## clean GaAs(110) slab, surface Ga atom (bonded to 3 As, and to Cl of the adsorbate; 0.3 Å below the adsorbate-free surface's top heavy atom) beside the adsorbed product of the step HfCl4 → HfCl3* + Cl*, coverage 0.74 × 10¹⁴ cm⁻²
HSE06 ΔSCF on r2SCAN+rVV10 geometries results
remark: its lab check passed, but had no case like this; its calibration, in a metal, may not carry over; the product may have lower forms
Ga 2p3/2 XPS binding energy referred to the vacuum level of the surface before adsorption and calibrated to a single measured peak: 1121.98 eV

## a-InGaZnO₄ with OH coverage of 6.9 nm⁻², surface Ga atom (bonded to 4 O, and to F of the adsorbate; 1.8 Å below the adsorbate-free surface's top heavy atom) beside reacted NF3 (split into FNO (with O from the slab, with no bond to the surface), F (on Ga and Zn) and F (on Ga)), coverage 0.86 × 10¹⁴ cm⁻²
r2SCAN ΔSCF on r2SCAN+rVV10 geometries results
remark: its lab check passed, but had no case like this; one small patch, and a learned potential made the glass; the surface is metastable, as it has a lower form; its calibration, in a metal, may not carry over; other products may be lower
Ga 2p3/2 XPS binding energy referred to the vacuum level of the surface before adsorption and calibrated to a single measured peak: 1122.65 eV

## clean Cu(111), Ga atom (bonded to Cl, and to 3 Cu of the surface) of intact adsorbed GaCl, coverage 1.14 × 10¹⁴ cm⁻²
RPBE ΔSCF on r2SCAN+rVV10 geometries results
remark: its lab check passed, but had no case like this; its calibration, in a metal, may not carry over
Ga 2p3/2 BE (vs. E_F, one-point calibration to experiment): 1116.86 eV

## clean GaN(10-10) slab, surface Ga atom (bonded to 3 N, and to S of the adsorbate; 0.1 Å above the adsorbate-free surface's top heavy atom) beside reacted EtSH (split into C2H5S (on Ga) and H (on N)), coverage 1.01 × 10¹⁴ cm⁻²
HSE06 ΔSCF on r2SCAN+rVV10 geometries results
remark: its lab check passed, but had no case like this; its calibration, in a metal, may not carry over; other products may be lower
Ga 2p3/2 XPS binding energy referred to the vacuum level of the surface before adsorption and calibrated to a single measured peak: 1121.83 eV

## α-cristobalite SiO₂(101) with 4.9 Q³ silanols/nm², Ga atom (bonded to 3 N, and to O of the surface) of intact adsorbed Ga(NMe2)3, coverage 0.61 × 10¹⁴ cm⁻²
r2SCAN ΔSCF on r2SCAN+rVV10 geometries results
remark: its lab check passed, but had no case like this; its calibration, in a metal, may not carry over; at best metastable, as a reacted form is lower
Ga 2p3/2 XPS binding energy referred to the vacuum level of the surface before adsorption and calibrated to a single measured peak: 1123.19 eV

## clean Ru(0001), Ga atom (in ClGa; bonded to Cl, and to 3 Ru of the surface) of reacted GaCl3 (split into ClGa (on Ru) and 2 × Cl (on Ru)), coverage 0.99 × 10¹⁴ cm⁻²
r2SCAN ΔSCF on r2SCAN+rVV10 geometries results
remark: its lab check passed, but had no case like this; its calibration, in a metal, may not carry over; other products may be lower
Ga 2p3/2 BE (vs. E_F, one-point calibration to experiment): 1116.38 eV

## clean RuAl(110) slab, Ga atom (in ClGa; bonded to Cl, and to 2 Ru of the surface) of reacted GaCl3 (split into ClGa (on Ru) and 2 × Cl (on Al and Ru)), coverage 1.00 × 10¹⁴ cm⁻²
RPBE ΔSCF on r2SCAN+rVV10 geometries results
remark: its lab check passed, but had no case like this; its calibration, in a metal, may not carry over; other products may be lower
Ga 2p3/2 BE (vs. E_F, one-point calibration to experiment): 1116.45 eV

## pristine β-Si₃N₄(0001), Ga atom (bonded to 3 N of the surface) of reacted GaMe3 (split into Ga (on N) and 3 × CH3 (on Si)), coverage 0.67 × 10¹⁴ cm⁻²
PBEsol ΔSCF on r2SCAN+rVV10 geometries results
remark: its lab check passed, but had no case like this; the surface is metastable, as it has a lower form; its calibration, in a metal, may not carry over; other products may be lower
Ga 2p3/2 XPS binding energy referred to the vacuum level of the surface before adsorption and calibrated to a single measured peak: 1123.73 eV

## bare β-Ga2O3(010), surface Ga atom (bonded to 3 O, and to S of the adsorbate; level with the adsorbate-free surface's top heavy atom; one of 2 alike) beside reacted EtSH (split into C2H5S (on Ga) and H (on O)), coverage 0.73 per nm²
PBEsol ΔSCF on r2SCAN+rVV10 geometries results
remark: its lab check passed, but had no case like this; the surface is metastable, as it has a lower form; its calibration, in a metal, may not carry over; other products may be lower
Ga 2p3/2 XPS binding energy referred to the vacuum level of the surface before adsorption and calibrated to a single measured peak: 1122.79 eV

## clean Mo(110), Ga atom (bonded to 3 C, and to 3 Mo of the surface) of intact adsorbed GaMe3, coverage 0.89 × 10¹⁴ cm⁻²
PBEsol ΔSCF on r2SCAN+rVV10 geometries results
remark: its lab check passed, but had no case like this; its calibration, in a metal, may not carry over; at best metastable, as a reacted form is lower
Ga 2p3/2 BE (vs. E_F, one-point calibration to experiment): 1116.10 eV

## bare Pnma-NiSi(010) (shortest cell edge along b), Ga atom (bonded to 3 C, and to 2 Ni of the surface) of intact adsorbed GaMe3, coverage 0.89 × 10¹⁴ cm⁻²
r2SCAN ΔSCF on r2SCAN+rVV10 geometries results
remark: its lab check passed, but had no case like this; the thin slab distorts; the surface is metastable, as it has a lower form; its calibration, in a metal, may not carry over; at best metastable, as a reacted form is lower
Ga 2p3/2 BE (vs. E_F, one-point calibration to experiment): 1116.18 eV

## Si(100)-(2×1), with one Cl on each dimer atom, Ga atom (in C2H6Ga; bonded to 2 C, and to Cl of the surface) of reacted GaMe3 (split into C2H6ClGa (with Cl from the slab, with no bond to the surface) and CH3 (on Si)), coverage 0.85 per nm²
PBEsol ΔSCF on r2SCAN+rVV10 geometries results
remark: its lab check passed, but had no case like this; its calibration, in a metal, may not carry over; other products may be lower
Ga 2p3/2 XPS binding energy referred to the vacuum level of the surface before adsorption and calibrated to a single measured peak: 1123.01 eV

## bare NiAl(110), Ga atom (in Cl2Ga; bonded to 2 Cl, and to 2 Ni of the surface) of reacted GaCl3 (split into Cl2Ga (on Al and Ni) and Cl (on Al and Ni)), coverage 1.08 per nm²
RPBE ΔSCF on r2SCAN+rVV10 geometries results
remark: its lab check passed, but had no case like this; its calibration, in a metal, may not carry over; other products may be lower
Ga 2p3/2 BE (vs. E_F, one-point calibration to experiment): 1117.13 eV

## gaseous gallium tribromide (GaBr3), Ga atom (bonded to 3 Br), isolated molecule
r2SCAN ΔSCF on r2SCAN+rVV10 geometries results
remark: its lab check passed, but lacked some of these elements; its calibration, in a metal, may not carry over
Ga 2p3/2 XPS binding energy on the vacuum scale with single-line experimental calibration: 1125.75 eV

## clean CoSi₂(111) surface with Si–Co–Si trilayer termination, Ga atom (in C4H10Ga; bonded to 2 C, and to Co and Si of the surface) of reacted GaEt3 (split into C4H10Ga (on Co and Si) and C2H5 (on Si)), coverage 0.91 × 10¹⁴ cm⁻²
r2SCAN ΔSCF on r2SCAN+rVV10 geometries results
remark: its lab check passed, but had no case like this; its calibration, in a metal, may not carry over; other products may be lower
Ga 2p3/2 BE (vs. E_F, one-point calibration to experiment): 1115.83 eV

## amorphous Al2O3 with 7.2 F per nm², Ga atom (in C2H6Ga; bonded to 2 C, and to F of the surface) of reacted GaMe3 (split into C2H6Ga (on F) and CH3 (on Al)), coverage 0.90 per nm²
PBEsol ΔSCF on r2SCAN+rVV10 geometries results
remark: its lab check passed, but had no case like this; one small patch, and a learned potential made the glass; the surface is metastable, as it has a lower form; its calibration, in a metal, may not carry over; other products may be lower
Ga 2p3/2 XPS binding energy referred to the vacuum level of the surface before adsorption and calibrated to a single measured peak: 1125.31 eV